Computed values

TaV2Si6 (space group C222), -1.5% biaxial strain in the (001) plane / PET-MAD-S 1.6 (machine-learned potential) / ΔE vs. the undeformed cell 7.923 meV per atom / mean in-plane stress (negative in compression) -6.673 GPa
LaPt (space group P63/mmc) / r²SCAN / cell volume per atom 26.6 A^3/atom
Sn$_{2}$CdZnCu$_{4}$S$_{8}$ (space group C2, no. 5), -2% biaxial strain in the (001) plane / PET-OMat-S (machine-learned potential) / ΔE vs. the undeformed cell 6.044 meV per atom / mean in-plane stress (negative in compression) -2.277 GPa
V9Ir (space group C2/m) / r²SCAN / mean density of states in a window of roughly ±0.2 eV centred on E$_{F}$ 1.141 states/eV per atom
KHCl$_{2}$ (space group I4/mcm, no. 140) / r2SCAN+rVV10 / cell volume per atom 22.5 A^3/atom
HfCuNS (space group R-3m, no. 166) / PET-OMat-S (machine-learned potential) / cell volume per atom 14.1 A^3/atom
MoO$_{3}$ (space group Cmcm, no. 63), -1.6% biaxial strain in the (100) plane / r2SCAN+rVV10 / lattice parameter a 3.759 Å / lattice parameter b 13.74 Å / lattice constant c 3.673 Å / volumetric mass density 5.041 g/cm^3 / mean nearest-neighbor separation 1.789 Å / shortest bond length from O to its first coordination sphere 1.669 Å [experiment: unstrained MoO3 (molybdite, Pnma): density = 4.71 g/cm³ (299 K, X-ray density)]
β-Y$_{2}$NCl$_{3}$, +1.2% uniaxial strain along [010] / r²SCAN / computed bandgap energy 2.38 eV
Ge2CdBr6 (space group P-31m) / revTPSS / computed bandgap energy 2.66 eV
Al$_{3}$P$_{2}$Sb (space group Immm, no. 71) / MVS / computed bandgap energy 0.00 eV
Te2As2Se (space group R-3m) / PET-MAD-S 1.6+D3(BJ) (machine-learned potential) (remark: without LO-TO splitting) / highest Γ-point phonon frequency 226 cm^-1
PdNbSi (space group Pnma, no. 62) / HISS / cell volume per atom 14.8 A^3/atom
Al$_{4}$Pd$_{5}$Y (space group P4/mmm, no. 123) / PBEsol / bulk modulus 149 GPa
Cs3BiBr6 (space group Fm-3m) / r2SCAN+D4 / cell volume per atom 47.3 A^3/atom
ordered CdS$_{0.25}$Te$_{0.75}$ (space group P3m1, no. 156) / PBEsol / cell volume per atom 31.8 A^3/atom
SnPb$_{3}$S$_{3}$Se (space group R3m, no. 160) / PET-OMAD-S (machine-learned potential) / polycrystalline shear modulus in the Voigt-Reuss-Hill approximation 24.34 GPa / Hill-averaged Young's modulus 63.27 GPa / elastic stiffness c11 84.66 GPa / elastic stiffness c12 28.40 GPa / elastic stiffness c13 45.12 GPa / elastic stiffness c33 67.86 GPa
Ga$_{7}$As$_{6}$Sb (space group R3m, no. 160), +3% biaxial strain in the (0001) plane, other dimensions held / r²SCAN / mean nearest-neighbor separation 2.489 Å / shortest bond length from As to its first coordination sphere 2.468 Å / first-shell As bond distance (max.) 2.535 Å
SrZnGe2O6 (space group R-3) / PBEsol+D3 / computed bandgap energy 2.89 eV
Ta$_{2}$Hf$_{3}$N$_{5}$ (space group C2/m, no. 12) / PBEsol / cell volume per atom 11.0 A^3/atom
InCaBr$_{3}$ (space group R3m, no. 160), on the lattice of CaInCl3 / G0W0+BSE / refractive index at 589 nm including excitonic effects 2.113
Al$_{7}$Ti (space group Fm-3m, no. 225), +2% biaxial strain in the (001) plane / LDA / cell volume per atom 15.7 A^3/atom
A-type Dy$_{2}$O$_{3}$ / HSE06 (remark: doubtful) / computed bandgap energy 5.15 eV [experiment: Dy2O3 (Ia-3): band gap = 5.0 eV]
RbCrVCl6 (space group P-31c) / PBEsol / cell volume per atom 27.1 A^3/atom
LuHO2 (space group P21/m), on the lattice of DyHO2 / HSE06 / computed bandgap energy 5.38 eV
MoSSe (space group P3m1, no. 156) / GFN1-xTB (tight binding) (remark: doubtful: it relaxed to a cell whose proportions differ from the given one's by over 8%) / cell volume per atom 18.9 A^3/atom
Sn$_{4}$Cu$_{2}$Ni (space group R-3m, no. 166) / MACE-MPA-0 (machine-learned potential) / ΔE$_{f}$ -0.06 eV per atom
Bi$_{8}$PdZnRh$_{2}$ (space group Pmmm, no. 47) / r2SCAN+D3(BJ)-ATM / mean density of states in a window of roughly ±0.4 eV centred on E$_{F}$ 0.379 states/eV per atom / configurational energy (I4/mmm ordering taken as zero) 4.607 meV per atom
Rh$_{8}$Mo (space group I4/mmm, no. 139) / PBEsol+DMFT / maximum long-time d-shell magnetic moment in the paramagnetic phase 0.112 μ_B / max. instantaneous d moment 1.781 μ_B / effective mass enhancement 1.198
Ni4Ag3 (space group I4/mmm) / EAM (force field) / bulk modulus 113 GPa
CuZn$_{7}$ (space group Fmmm, no. 69), -4.5% biaxial strain in the (010) plane, other dimensions held / r²SCAN (remark: doubtful: the k-mesh, or the interpolation on it, may be too coarse) / mean density of states in a window of roughly ±0.2 eV centred on E$_{F}$ 0.259 states/eV per atom
La2LuAlO6 (space group I4/m) / r²SCAN / cell volume per atom 12.7 A^3/atom
BiCs$_{6}$SbTe$_{6}$ (space group R3m, no. 160) / HSE06 / computed minimum direct band gap 1.712 eV / median optical excitation energy 5.319 eV